Computed values

Within r2SCAN meta-GGA, tetragonal CuAsN$_{2}$ [I-42d, no. 122] is found to have a Voigt–Reuss–Hill shear modulus of 72.98 GPa, a VRH-averaged elastic modulus E of 191.7 GPa, an elastic stiffness constant C$_{11}$ of 227.9 GPa, an elastic stiffness constant C$_{12}$ of 138.8 GPa, an elastic stiffness constant C$_{13}$ of 140.7 GPa and an elastic stiffness constant C$_{33}$ of 247.4 GPa. trigonal Ga$_{4}$Al$_{2}$As$_{3}$Bi$_{3}$ [P3m1, no. 156] (constrained to the Ga$_{4}$Al$_{2}$As$_{3}$Sb$_{3}$ lattice) was studied in PET-OMAD-S (machine-learned potential), where its Voigt–Reuss–Hill shear modulus equals 21.75 GPa, its VRH-averaged elastic modulus E equals 58.27 GPa, its elastic stiffness constant C$_{11}$ equals 90.75 GPa, its elastic stiffness constant C$_{12}$ equals 43.19 GPa, its elastic stiffness constant C$_{13}$ equals 43.23 GPa and its elastic stiffness constant C$_{33}$ equals 105.4 GPa. Within DFT (PBEsol), BaZn2As2 [P-3m1] is found to have a Voigt–Reuss–Hill shear modulus of 29.76 GPa, a VRH-averaged elastic modulus E of 76.33 GPa, an elastic stiffness constant C$_{11}$ of 111.7 GPa, an elastic stiffness constant C$_{12}$ of 28.18 GPa and an elastic stiffness constant C$_{13}$ of 32.96 GPa. Within MACE-MPA-0 (machine-learned potential), orthorhombic InCdBi [Pnma, no. 62] is found to have a Voigt–Reuss–Hill shear modulus of 3.84 GPa, a VRH-averaged elastic modulus E of 11.11 GPa, a Poisson's ratio ν$_{H}$ in the Hill approximation of 0.446, a polycrystalline longitudinal elastic wave velocity v$_{l}$ of 2.177 km/s, an aggregate shear-wave velocity V$_{S}$ of 0.678 km/s and a Debye temperature from elastic constants of 74.95 K. orthorhombic TaNbCo$_{3}$Ni$_{3}$ [Amm2, no. 38] was studied in PET-OMat-S (machine-learned potential), where its Voigt–Reuss–Hill shear modulus equals 99.56 GPa, its VRH-averaged elastic modulus E equals 260.1 GPa, its Poisson's ratio ν$_{H}$ in the Hill approximation equals 0.306, its polycrystalline longitudinal elastic wave velocity v$_{l}$ equals 5.767 km/s, its aggregate shear-wave velocity V$_{S}$ equals 3.048 km/s and its Debye temperature from elastic constants equals 441.4 K. rhombohedral In$_{7}$As$_{4}$Sb$_{3}$ [R3, no. 146] was studied in SevenNet-l3i5 (machine-learned potential), where its Voigt–Reuss–Hill shear modulus equals 16.65 GPa, its VRH-averaged elastic modulus E equals 44.11 GPa, its elastic stiffness constant C$_{11}$ equals 66.09 GPa, its elastic stiffness constant C$_{12}$ equals 31.01 GPa, its elastic stiffness constant C$_{13}$ equals 28.40 GPa and its elastic stiffness constant C$_{33}$ equals 68.43 GPa. hexagonal Zr$_{3}$Ru$_{3}$Si$_{2}$Ge [P-62c, no. 190] was studied in PET-OMAD-S (machine-learned potential), where its Voigt–Reuss–Hill shear modulus equals 88.61 GPa, its VRH-averaged elastic modulus E equals 229.0 GPa, its maximum zone-centre phonon frequency ω$_{max}$ of the modelled cell equals 413.5 cm^-1, its energy measured from that of the P-62m ordering with an unlike-pair fraction of 50% equals -47.73 meV per atom, its Poisson's ratio ν$_{H}$ in the Hill approximation equals 0.292 and its polycrystalline longitudinal elastic wave velocity v$_{l}$ equals 6.043 km/s. Within PET-OMat-S (machine-learned potential), rhombohedral V$_{9}$Mo$_{4}$ [R-3m, no. 166] is found to have a Voigt–Reuss–Hill shear modulus of 62.25 GPa, a VRH-averaged elastic modulus E of 169.1 GPa, an elastic stiffness constant C$_{11}$ of 286.1 GPa, an elastic stiffness constant C$_{12}$ of 149.1 GPa, an elastic stiffness constant C$_{13}$ of 157.7 GPa and an elastic stiffness constant C$_{33}$ of 281.9 GPa. monoclinic NbPd [P2/m, no. 10] was studied in MACE-MPA-0 (machine-learned potential), where its Voigt–Reuss–Hill shear modulus equals 55.24 GPa, its VRH-averaged elastic modulus E equals 150.4 GPa, its Poisson's ratio ν$_{H}$ in the Hill approximation equals 0.361, its polycrystalline longitudinal elastic wave velocity v$_{l}$ equals 5.013 km/s, its aggregate shear-wave velocity V$_{S}$ equals 2.336 km/s and its Debye temperature from elastic constants equals 308.6 K. orthorhombic CoTaNbSb$_{3}$ [I2$_{1}$2$_{1}$2$_{1}$, no. 24] was studied in PET-OMat-S (machine-learned potential), where its Voigt–Reuss–Hill shear modulus equals 54.35 GPa, its VRH-averaged elastic modulus E equals 142.0 GPa, its Poisson's ratio ν$_{H}$ in the Hill approximation equals 0.306, its polycrystalline longitudinal elastic wave velocity v$_{l}$ equals 4.461 km/s, its aggregate shear-wave velocity V$_{S}$ equals 2.359 km/s and its Debye temperature from elastic constants equals 290.3 K. TaMoCr2C2 [Pm] was studied in SevenNet-l3i5 (machine-learned potential), where its Voigt–Reuss–Hill shear modulus equals 78.09 GPa, its VRH-averaged elastic modulus E equals 212.9 GPa, its Poisson's ratio ν$_{H}$ in the Hill approximation equals 0.363, its polycrystalline longitudinal elastic wave velocity v$_{l}$ equals 6.170 km/s, its aggregate shear-wave velocity V$_{S}$ equals 2.859 km/s and its Debye temperature from elastic constants equals 421.9 K. Ti4SnS10 [C2/m] was studied in PET-OMAD-S+D3(BJ) (machine-learned potential), where its Voigt–Reuss–Hill shear modulus equals 34.55 GPa, its VRH-averaged elastic modulus E equals 85.29 GPa and its Poisson's ratio ν$_{H}$ in the Hill approximation equals 0.234. Within BEEF-vdW, cubic SrAu$_{4}$Sn [F-43m, no. 216] is found to have a Voigt–Reuss–Hill shear modulus of 19.21 GPa, a VRH-averaged elastic modulus E of 52.66 GPa, an elastic stiffness constant C$_{11}$ of 87.14 GPa, an elastic stiffness constant C$_{12}$ of 58.21 GPa, an elastic stiffness constant C$_{44}$ of 23.23 GPa and a Poisson's ratio ν$_{H}$ in the Hill approximation of 0.371. Within PET-OMat-S (machine-learned potential), orthorhombic Mn$_{2}$CoPt$_{2}$Fe$_{3}$ [Amm2, no. 38] is found to have a Voigt–Reuss–Hill shear modulus of 56.70 GPa, a VRH-averaged elastic modulus E of 151.5 GPa, a Poisson's ratio ν$_{H}$ in the Hill approximation of 0.336, a polycrystalline longitudinal elastic wave velocity v$_{l}$ of 4.504 km/s, an aggregate shear-wave velocity V$_{S}$ of 2.239 km/s and a Debye temperature from elastic constants of 315.5 K. Within EAM (force field), tetragonal MgCo$_{2}$Pd$_{9}$ [I4/mmm, no. 139] is found to have a Voigt–Reuss–Hill shear modulus of 46.04 GPa, a VRH-averaged elastic modulus E of 127.3 GPa, an elastic stiffness constant C$_{11}$ of 242.1 GPa, an elastic stiffness constant C$_{12}$ of 121.2 GPa, an elastic stiffness constant C$_{13}$ of 170.7 GPa and an elastic stiffness constant C$_{33}$ of 222.7 GPa. Within PET-OMat-S (machine-learned potential), monoclinic Pt$_{3}$AgRh$_{4}$ [P2/m, no. 10] is found to have a Voigt–Reuss–Hill shear modulus of 86.85 GPa, a VRH-averaged elastic modulus E of 229.5 GPa, a Poisson's ratio ν$_{H}$ in the Hill approximation of 0.321, a polycrystalline longitudinal elastic wave velocity v$_{l}$ of 4.649 km/s, an aggregate shear-wave velocity V$_{S}$ of 2.387 km/s and a Debye temperature from elastic constants of 322.4 K. Within MACE-MPA-0 (machine-learned potential), monoclinic HfSn$_{3}$S$_{4}$Te$_{4}$ [C2, no. 5] is found to have a Voigt–Reuss–Hill shear modulus of 13.16 GPa, a VRH-averaged elastic modulus E of 33.74 GPa, a Poisson's ratio ν$_{H}$ in the Hill approximation of 0.282, a polycrystalline longitudinal elastic wave velocity v$_{l}$ of 2.798 km/s, an aggregate shear-wave velocity V$_{S}$ of 1.542 km/s and a Debye temperature from elastic constants of 165.9 K. Zr2TiWSi4 [Pm] was studied in MACE-MPA-0 (machine-learned potential), where its Voigt–Reuss–Hill shear modulus equals 90.27 GPa, its VRH-averaged elastic modulus E equals 226.7 GPa, its Poisson's ratio ν$_{H}$ in the Hill approximation equals 0.256, its polycrystalline longitudinal elastic wave velocity v$_{l}$ equals 6.340 km/s, its aggregate shear-wave velocity V$_{S}$ equals 3.631 km/s and its Debye temperature from elastic constants equals 477.0 K. Within PET-OMAD-S+D3(BJ) (machine-learned potential), triclinic Ag$_{2}$Zn$_{2}$AlGaTe$_{6}$ [P1, no. 1] is found to have a Voigt–Reuss–Hill shear modulus of 18.82 GPa, a VRH-averaged elastic modulus E of 50.54 GPa, a Poisson's ratio ν$_{H}$ in the Hill approximation of 0.342, a polycrystalline longitudinal elastic wave velocity v$_{l}$ of 3.645 km/s, an aggregate shear-wave velocity V$_{S}$ of 1.785 km/s and a Debye temperature from elastic constants of 195.8 K. Within SevenNet-l3i5 (machine-learned potential), trigonal Cu$_{7}$Au$_{2}$ [P-31m, no. 162] is found to have a Voigt–Reuss–Hill shear modulus of 31.50 GPa, a VRH-averaged elastic modulus E of 88.63 GPa, an elastic stiffness constant C$_{11}$ of 215.6 GPa, an elastic stiffness constant C$_{12}$ of 150.5 GPa, an elastic stiffness constant C$_{13}$ of 116.9 GPa and an elastic stiffness constant C$_{33}$ of 229.2 GPa. Within PET-OMat-S (machine-learned potential), YNiIn [C2/m] is found to have a Voigt–Reuss–Hill shear modulus of 29.75 GPa, a VRH-averaged elastic modulus E of 78.84 GPa, a Poisson's ratio ν$_{H}$ in the Hill approximation of 0.325, a polycrystalline longitudinal elastic wave velocity v$_{l}$ of 4.065 km/s, an aggregate shear-wave velocity V$_{S}$ of 2.070 km/s and a Debye temperature from elastic constants of 250.6 K. Within PET-MAD-S 1.6 (machine-learned potential), tetragonal La$_{2}$HfRh$_{4}$Pb$_{3}$ [P-4m2, no. 115] is found to have a Voigt–Reuss–Hill shear modulus of 15.53 GPa, a VRH-averaged elastic modulus E of 44.48 GPa, an elastic stiffness constant C$_{11}$ of 126.4 GPa, an elastic stiffness constant C$_{12}$ of 89.33 GPa, an elastic stiffness constant C$_{13}$ of 101.5 GPa and an elastic stiffness constant C$_{33}$ of 157.4 GPa. hexagonal BaAg$_{2}$Ga$_{3}$ [P6/mmm, no. 191] was studied in PET-OMAD-S (machine-learned potential), where its Voigt–Reuss–Hill shear modulus equals 30.57 GPa, its VRH-averaged elastic modulus E equals 78.61 GPa, its elastic stiffness constant C$_{11}$ equals 97.40 GPa, its elastic stiffness constant C$_{12}$ equals 40.38 GPa, its elastic stiffness constant C$_{13}$ equals 39.58 GPa and its elastic stiffness constant C$_{33}$ equals 118.4 GPa. Within PET-OMat-S (machine-learned potential), tetragonal PdNi$_{12}$Ag$_{3}$ [P4/mmm, no. 123] is found to have a Voigt–Reuss–Hill shear modulus of 69.91 GPa, a VRH-averaged elastic modulus E of 184.8 GPa, an elastic stiffness constant C$_{11}$ of 227.9 GPa, an elastic stiffness constant C$_{12}$ of 145.0 GPa, an elastic stiffness constant C$_{13}$ of 145.1 GPa and an elastic stiffness constant C$_{33}$ of 226.9 GPa.